Simulation summary

crystal & space group & case & method & remark & result \\
\hline
VP4 & C2/c & -0.8% biaxial strain in the (100) plane & r2SCAN+rVV10 & - & DOS within ~0.2 eV of E$_{F}$ 0.440 states/eV per atom \\
Ba$_{2}$FeInO$_{6}$ & Fm$\bar{3}$m & - & PBEsol+U & not the ground state & DOS within ~0.2 eV of E$_{F}$ 0.365 states/eV per atom; spin polarization near E$_{F}$ -13.25 %; highest spin magnetic moment among all atomic sites 3.152 μ_B \\
NbMo$_{2}$C & Cmcm & on the lattice of NbV2C & DFT-LDA & - & DOS within ~0.2 eV of E$_{F}$ 0.542 states/eV per atom \\
chi-WCo$_{3}$ & - & -1.5% biaxial strain in the (10-10) plane & r2SCAN meta-GGA & - & DOS within ~0.2 eV of E$_{F}$ 0.565 states/eV per atom; spin polarization near E$_{F}$ 15.96 %; highest spin magnetic moment among all atomic sites 0.772 μ_B; energy difference ΔE with respect to the unstrained lattice 7.221 meV atom⁻¹; mean biaxial stress (tension positive) -7.295 GPa \\
Ba$_{3}$La & P4/mmm & - & TPSS & doubtful & DOS within ~0.2 eV of E$_{F}$ 1.305 states/eV per atom \\
Hf$_{2}$ZrN & Cmmm & - & HISS & - & DOS within ~0.2 eV of E$_{F}$ 0.317 states/eV per atom; ⟨v$_{F}$⟩ 5.165 10⁵ m/s \\
CuAl2-type In$_{2}$Cu & - & - & DFT (PBEsol) & - & DOS within ~0.2 eV of E$_{F}$ 0.382 states/eV per atom \\
Ti$_{3}$Ir$_{2}$Pt & P4/mmm & +2.4% biaxial strain in the (001) plane & HSE06 hybrid DFT & - & DOS within ~0.2 eV of E$_{F}$ 0.795 states/eV per atom; energy difference ΔE with respect to the unstrained lattice 18.38 meV atom⁻¹; mean biaxial stress (tension positive) 7.722 GPa \\
HfTi$_{2}$NbN$_{4}$ & Pmm2 & on the lattice of HfZr2NbN4 & r2SCAN meta-GGA & - & DOS within ~0.2 eV of E$_{F}$ 0.488 states/eV per atom \\
ordered Ga$_{0.375}$Al$_{0.625}$ & Cmmm & - & DFT (PBEsol) & - & DOS within ~0.2 eV of E$_{F}$ 0.406 states/eV per atom \\
ZrIrCuIn & F$\bar{4}$3m & - & LDA+SOC & - & DOS within ~0.2 eV of E$_{F}$ 0.711 states/eV per atom; ⟨v$_{F}$⟩ 3.441 10⁵ m/s \\
Pd$_{5}$Ni & P4/mmm & - & OFR2 & - & DOS within ~0.2 eV of E$_{F}$ 1.466 states/eV per atom; spin polarization near E$_{F}$ -34.10 %; highest spin magnetic moment among all atomic sites 0.948 μ_B \\
NbIrCuPt & Pmmm & - & vdW-DF3-opt2 & - & DOS within ~0.2 eV of E$_{F}$ 0.926 states/eV per atom; ⟨v$_{F}$⟩ 3.159 10⁵ m/s \\
IrPtAl$_{4}$ & C2/m & - & optB88-vdW & - & DOS within ~0.2 eV of E$_{F}$ 0.272 states/eV per atom \\
W2Ru5Al & Amm2 & - & HSE06 hybrid DFT & - & DOS within ~0.2 eV of E$_{F}$ 0.503 states/eV per atom \\
TaMoCo4 & F-43m & on the lattice of HfMoCo4 & PBEsol+SOC & - & DOS within ~0.2 eV of E$_{F}$ 1.784 states/eV per atom; highest spin magnetic moment among all atomic sites 0.332 μ_B; maximum on-site orbital magnetic moment (absolute value) 0.026 μ_B \\
TiCo$_{2}$P$_{2}$ & P$\bar{3}$m1 & - & AM05 & - & DOS within ~0.2 eV of E$_{F}$ 0.732 states/eV per atom \\
TiZrSb & I4mm & - & vdW-DF3-opt2 & - & DOS within ~0.2 eV of E$_{F}$ 1.027 states/eV per atom; ⟨v$_{F}$⟩ 2.427 10⁵ m/s \\
MoZn$_{2}$Al & P4/mmm & +4.5% shear strain between [100] and [001] & OFR2 & - & DOS within ~0.2 eV of E$_{F}$ 0.613 states/eV per atom; ⟨v$_{F}$⟩ 3.452 10⁵ m/s; energy difference ΔE with respect to the unstrained lattice 9.526 meV atom⁻¹; shearing stress (τ) 4.755 GPa \\
Ni$_{2}$Cu$_{2}$Al & I4/mmm & -1% biaxial strain in the (001) plane & HSE06 hybrid DFT & doubtful: it relaxed to a cell whose proportions differ from the given one's by over 8% & DOS within ~0.2 eV of E$_{F}$ 0.208 states/eV per atom; energy difference ΔE with respect to the unstrained lattice 0.664 meV atom⁻¹; mean biaxial stress (tension positive) -1.128 GPa \\
Y$_{3}$HfO & Pm$\bar{3}$m & - & r2SCAN meta-GGA & - & DOS within ~0.2 eV of E$_{F}$ 1.153 states/eV per atom; isotropically averaged Drude plasma energy 3.168 eV; mean ρ$_{0}$ × λ over crystal directions 15.09 10⁻¹⁶ Ω m² \\
Ni$_{2}$AuCd & P4/mmm & +1% uniaxial strain along [100] & WC & - & DOS within ~0.2 eV of E$_{F}$ 0.957 states/eV per atom; ⟨v$_{F}$⟩ 2.909 10⁵ m/s \\
Ta$_{2}$Ru$_{2}$CN$_{3}$ & Pmm2 & - & OFR2 & - & DOS within ~0.2 eV of E$_{F}$ 0.491 states/eV per atom \\
NiAs-type NbS & P6$_{3}$/mmc & - & DFT (PBEsol) & - & DOS within ~0.2 eV of E$_{F}$ 0.652 states/eV per atom; ⟨v$_{F}$⟩ 5.442 10⁵ m/s \\